Q: What does PBEsol on HSE06 geometries give for the model's 15 Hf atoms bonded to seven O in the amorphous HfO2 in a stack of In-terminated InAs(001)/HfO2 heterostructure (remark: atoms' shifts narrowly missed their lab check; one small model of the interface; the frozen core made Hf's shifts 21% too large in test molecules)?
A: The mean initial-state Hf 4f binding-energy shift (relative to the mean line inside the amorphous HfO2) is 0.03 eV, the lowest initial-state Hf 4f binding-energy shift (relative to the mean line inside the amorphous HfO2) is -0.55 eV and the highest initial-state Hf 4f binding-energy shift (relative to the mean line inside the amorphous HfO2) is 0.63 eV.

Task: estimate the binary-encounter-Bethe (BEB) theory on Hartree-Fock orbitals with an ωB97M-V threshold result for gaseous As(SiH3)2 (name: bis(silyl)arsenic) (remark: not checked against measurements).
Answer: total electron-impact ionization cross section at 10 eV 0.205 Å², total electron-impact ionization cross section at 12 eV 1.09 Å², total electron-impact ionization cross section at 15 eV 3.00 Å², total electron-impact ionization cross section at 20 eV 6.31 Å², total electron-impact ionization cross section at 30 eV 10.5 Å² and total electron-impact ionization cross section at 50 eV 12.9 Å²

Q: What does harmonic transition-state theory on r2SCAN+rVV10//rev-vdW-DF2 give for RuH(PF3)2* → RuH(PF3)* + PF3* on Al-terminated RuAl(100) (remark: the same calculation in rev-vdW-DF2 missed its lab check on barriers; an adsorbate has partly split; only an estimate, as no saddle converged)?
A: The log10 of the backward rate constant in s⁻¹ (300 °C, per site at unit coverages) is -0.1.

Task: estimate the HSE06 on r2SCAN geometries result for an O atom (bonded to 2 In and 1 Zn at 1.88 to 2.07 Å) in amorphous InGaZnO4 (cooled at 270 K/ps) (defect-free, quenched sample 8) (remark: such values missed their lab check; a learned potential made the glass).
Answer: quadrupole coupling C_Q of ¹⁷O 5.34 MHz

Q: What does PBE0-D3(BJ) give for gaseous Te(OSiMe3)2?
A: The Te-O distance (centre to ligand) is 1.937 Å, the intrinsic atomic orbital charge on the central Te is 0.86 e and the Bader charge on the central Te is 1.15 e.

Q: What does r2SCAN+rVV10//rev-vdW-DF2 give for the Rh(C2H5)Cl2 + H → RhCl2 + C2H6 reaction with all species adsorbed on Rh(111) (remark: the same calculation in rev-vdW-DF2 missed its lab check; the slab's lower magnetic state isn't used)?
A: The activation barrier from the separately adsorbed reactants is 0.83 eV.

Q: What does RPBE//rev-vdW-DF2 give for the reaction Al(C2H5)(EtCp)* → Al(C2H5)* + (EtCp)* on Al/Ni-terminated NiAl(110) (remark: this method puts whole depositions too far uphill)?
A: The reaction energy (each species adsorbed separately) is 0.08 eV.

Q: What does r2SCAN+rVV10 give for the reaction P=O + H2O → P(OH)-OH of one molecule with one P=O bond in Si28B6P4O75 glass (a borophosphosilicate with Si, B and P in the atomic proportions 14:3:2) (at one 1.45 Å bond picked as typical, with the attacked P bonded to O at 1.45, O at 1.57, O at 1.57 and O at 1.58 Å, and the double bond's O to P at 1.45 Å, the 1st of 2 such) (remark: the glass is a bond-switching model; other bonds change too)?
A: The zero-point correction to the energy of the molecule beside the bond before it reacts (relative to the free gas and the empty glass) is 0.15 eV.

Task: estimate the HSE06 ΔSCF result for the mean line of the regular O atoms inside the amorphous HfO2 in a stack of HfO2/SiO2 doped with Al on (001)-oriented Si (remark: one small model of the interface; includes this model's interface dipole).
Answer: core-level O 1s binding-energy shift (relative to the mean line inside the amorphous SiO2 on the channel's upper face) -0.98 eV

Task: estimate the r2SCAN meta-GGA result for Sb at the Zn position in wurtzite ZnO in No. 186 (charge +1, atom: Zn with 4 O at 1.95 to 2.08 Å, 3.5 Å from the defect).
Answer: Bader charge of Zn (ground state) 1.28 e and change in the Bader charge of Zn (from the perfect crystal) 0.01 e

Q: What does HSE06 ΔSCF on r2SCAN+rVV10 geometries give for a surface F atom (bonded to Ge; level with the surface's top heavy atom; one of 6 alike) of fluorinated rutile GeO2(110) slab with 5.6 singly coordinated and 5.6 bridge-bonded F atoms per nm² of surface (remark: its lab check passed, but had no case like this)?
A: The core-level F 1s binding energy (from the vacuum level, calibrated to one measured line) is 691.58 eV.

Q: What does RPBE on r2SCAN geometries give for vacancy-assisted Mo migration in hexagonal TaN in No. 187 (on Ta's site, paired with a vacancy of Ta, rich limits set by the pure elements or spontaneous vacancies, ignoring other compounds) (remark: the same calculation in r2SCAN missed its lab check; diffusion in real samples may be far faster)?
A: The activation energy of diffusion with equilibrium vacancies (Ta-rich) is 6.21 eV and the activation energy of diffusion with equilibrium vacancies (N-rich) is 4.32 eV.

Task: estimate the r2SCAN+rVV10 result for the reaction W(CO)6 → W(CO)5* + CO at a full inhibitor layer of (dimethylamino)trimethylsilane (bound by SiMe3(NMe2) + H* → SiC3H9* + C2H7N; 2.8 per nm²) on amorphous SiO2 film surface with an areal OH density of 4.1/nm² (1.45 nm² cell) (remark: not checked against measurements; an unconfirmed saddle; one patch of a glass that a learned potential made; the slab has a lower form).
Answer: transition-state energy (relative to the separated reactants) 1.65 eV, activation barrier (from the adsorbed state) 2.20 eV and shift of the transition-state energy by the inhibitor (inhibited less uninhibited surface, each at its best site) 1.07 eV

Task: estimate the harmonic transition-state theory on optB88-vdW//rev-vdW-DF2 result for the formation of Cl* and H* from HCl* on the Si-terminated (021) plane of C49-type TiSi2 (axis convention a < c < b) (remark: the same calculation in rev-vdW-DF2 missed its lab check on barriers).
Answer: log10 of the forward rate constant in s⁻¹ (200 °C) 11.6, log10 of the forward rate constant in s⁻¹ (300 °C) 11.6, log10 of the forward rate constant in s⁻¹ (400 °C) 11.6, log10 of the backward rate constant in s⁻¹ (300 °C, per site at unit coverages) -1.2 and log10 of the reaction probability per collision from the gas (300 °C) -0.5

Task: estimate the scalar-relativistic MP2 result for a two-atom system of uncharged He and Ta in free space (lowest electronic state found, classical scattering by the repulsive part of the potential, by centre-of-mass energy) (remark: not checked against measurements).
Answer: momentum-transfer cross section (at 100 eV) 1.71 Å², momentum-transfer cross section (at 300 eV) 0.891 Å², momentum-transfer cross section (at 1000 eV) 0.384 Å² and momentum-transfer cross section (at 3000 eV) 0.155 Å²

Task: estimate the r2SCAN+rVV10 result for CF3COOH adsorbed on Si(100)-(2×1), with one OH and one H on each dimer, and every OH on the same side of the row (coverage 0.85 per nm², intact) (remark: at best metastable, as a reacted form is lower in r2SCAN+rVV10).
Answer: deformation energy of the surface 0.17 eV, deformation energy of the adsorbate 0.11 eV, interaction energy of the deformed adsorbate and surface -1.11 eV and nonlocal dispersion term of the adsorption energy -0.24 eV

Q: What does PBE0-D3(BJ)//ωB97X-D3(BJ) give for the gas-phase dissociation AlBr3(PMe3) → AlBr2(PMe3) + Br (remark: not checked against measurements)?
A: The bond dissociation energy at 0 K is 4.44 eV.

Task: estimate the transition-state theory on rev-vdW-DF2//r2SCAN+rVV10 result for the reaction O-H* + Hf(MeCp)2Me(OMe) → O-Hf(MeCp)2(OMe)* + CH4 (Hf(MeCp)2Me(OMe) = methoxo(methyl)bis(methylcyclopentadienyl)hafnium) at a full inhibitor layer of (dimethylamino)trimethylsilane (bound by SiMe3(NMe2) + H* → SiC3H9* + C2H7N; 2.5 per nm²), less one molecule per cell, on amorphous HfO2 film surface with an areal OH density of 6.7/nm² (1.19 nm² cell, gas at 10 Pa) (remark: not checked against measurements; a spectator ligand has slipped on or left its metal; an unconfirmed saddle; one patch of a glass that a learned potential made; the separated products may be too high; with estimated vibrations).
Answer: log10 of the net rate per site in s⁻¹, ignoring competing reactions (150 °C) -11.5, log10 of the net rate per site in s⁻¹, ignoring competing reactions (250 °C) -10.2 and log10 of the net rate per site in s⁻¹, ignoring competing reactions (350 °C) -9.2

Task: estimate the ωB97M-V//ωB97X-D3(BJ) result for the gas-phase ion-pair formation e⁻ + BEtCl → BEt⁺ (rearranged) + Cl⁻ + e⁻ (remark: not checked against measurements).
Answer: thermochemical threshold energy at 0 K 8.97 eV

Task: estimate the LC-ωPBE-D3(BJ)/SMD//B3LYP-D4 result for water attack on a Si(CH2SiH3)(OH)2-CH2SiH3 cluster representing SiC or SiCO with Si–C bond rupture in aqueous medium (3 further explicit waters, in pure water, an alternative to the lowest path found, associative path) (remark: this method missed its lab check).
Answer: Gibbs energy barrier at 25 °C (largest rise from the reactants or any minimum reached first) 199.7 kJ/mol

Q: What does ωB97M-V//ωB97X-D3(BJ) give for gaseous VO(OiPr) (name: isopropoxooxovanadium)?
A: The ground-state spin multiplicity is 3.

Q: What does r2SCAN+rVV10//rev-vdW-DF2 give for the surface reaction CH2CH_ads → C2H2_ads + H_ads on single-crystal W(110) (remark: the same calculation in rev-vdW-DF2 missed its lab check)?
A: The activation barrier from the adsorbed reactant is 0.04 eV.

Q: What does ωB97M-V//ωB97X-D3(BJ) give for the gas-phase dissociative electron attachment e⁻ + V(O)Me2 → VMe2 + O⁻ (remark: not checked against measurements; unsure, as CCSD(T) disagrees)?
A: The thermochemical threshold energy at 0 K is 4.75 eV.

Q: What does PBEsol on HSE06 geometries give for a pair made of H at an interstitial site and F at the O position in baddeleyite (ZrO2) (charge +1, spin 1/2, on the O site with 3 Zr at a mean 2.09 Å, about C1 symmetry, nucleus: Zr with 6 O at 2.11 to 2.21 Å and 1 F at 2.23 Å, with the most spin) (remark: hardly checked against measurements for such a metal; this charge is never the stable one; the orbital term is left out, and may be large; the isotropic part lacks core polarization)?
A: The axial ⁹¹Zr hyperfine coupling b (A∥ = a + 2b) is -11.0 MHz.

Q: What does HSE06 on r2SCAN+rVV10 geometries give for antipolar Pbca-Hf0.5Zr0.5O2 with 12.5% of the host cations replaced by aluminum and 12.5% by niobium (stress-free, one quasi-random Hf12Zr12Al4Nb4O64 cell) (remark: not checked against measurements)?
A: The energy relative to the polar Pca21 phase is 41.9 meV per formula unit.

Q: What does PBEsol + non-self-consistent spin-orbit coupling on rescaled r2SCAN geometries give for a free-standing 0.63 nm thick (100) film of Mo in Im-3m (4 atomic layers, 300 K, current along [001]) (remark: not checked against measurements; functionals differ widely on its moments)?
A: The ballistic conductance per width (Fermi level shifted by -0.2 eV) is 10.0 G₀/nm, the ballistic conductance per width (Fermi level shifted by -0.1 eV) is 12.2 G₀/nm, the ballistic conductance per width (Fermi level shifted by +0.1 eV) is 9.05 G₀/nm and the ballistic conductance per width (Fermi level shifted by +0.2 eV) is 8.27 G₀/nm.

Task: estimate the LAK on r2SCAN geometries result for an O atom (bonded to 2 In and 1 Zn; 3.19 Å from the defect) at interstitial H (charge -1; as a hydroxyl; nearest metals Zn at 2.6 Å, In at 2.7 Å, In at 2.7 Å, In at 2.8 Å and Zn at 3.0 Å) in a-In–Ga–Zn–O with cation ratio In:Ga:Zn = 2:1:2 (remark: such values missed their lab check; a learned potential made the glass; metals trap two of the electrons, and in HSE06 such forms are almost never as stable as charge +1; includes a lasting rearrangement of the glass; the sign means little, as η is near 1).
Answer: quadrupole coupling C_Q of ¹⁷O -4.93 MHz

Task: estimate the a mean-field microkinetic model on r2SCAN+rVV10//rev-vdW-DF2 (worse than guessing on published processes) result for thermal atomic layer deposition of Ir on Ir(111) from Ir(CH2CHCH2)3 and O3, with Ir(CH2CHCH2)3 dosed first (doses: 10 Pa for 2 s then 100 Pa for 10 s, with 5 s purges) (remark: this model missed its lab check; the precursor already loosens a ligand as it lands; the model has no sink for the precursor's carbon, so any that stays limits growth; no sign that the precursor is stable; saturation is unsure, as dense layers rebuild the surface).
Answer: highest temperature of the ALD window (scanned from 50 to 400 °C) 300 °C

Q: What does r2SCAN meta-GGA give for a Si dangling bond (backed by one Ge, one O and one Si) near the interface of HfO2/SiO2 on Si0.5Ge0.5(001) strained to Si (0.4 Å into the Si0.5Ge0.5 from interface 4, the lower (001) face of Si0.5Ge0.5 against SiO2, total charge +1, reaction: Si-H + H on an anion → bare Si + H2) (remark: one path at one site in one model; the reactants have a lower arrangement; the same calculation in HSE06 missed its lab check)?
A: The forward barrier is 0.75 eV and the reaction energy (final less initial state) is 0.04 eV.

Task: estimate the HSE06 hybrid DFT result for Lu- and Ta-codoped o-ZrO2 (Pca2₁), Lu at 12.5% and Ta at 12.5% of the cation sublattice (stress-free, one quasi-random Zr24Lu4Ta4O64 cell) (remark: not checked against measurements).
Answer: calculated band gap (counting any defect levels) 5.24 eV

Q: What does HSE06 on r2SCAN geometries give for an O atom (bonded to 3 In and 1 Zn; to 2 In and 2 Zn without the defect; 3.70 Å from the defect) at interstitial H (charge -1; as a hydroxyl; nearest metals Zn at 2.5 Å, Zn at 2.5 Å, Zn at 2.7 Å, In at 2.9 Å and Zn at 3.1 Å) in a-In-Zn-O (cation ratio In:Zn = 1:2) (remark: such values missed their lab check; a learned potential made the glass; it may ionize in a larger cell; metals trap two of the electrons, and in HSE06 such forms are almost never as stable as charge +1; includes a lasting rearrangement of the glass)?
A: The quadrupole coupling C_Q of ¹⁷O is 6.13 MHz.

Task: estimate the ωB97M-V//ωB97X-D3(BJ) result for gaseous PtF6 (name: platinum hexafluoride).
Answer: ground-state spin multiplicity 3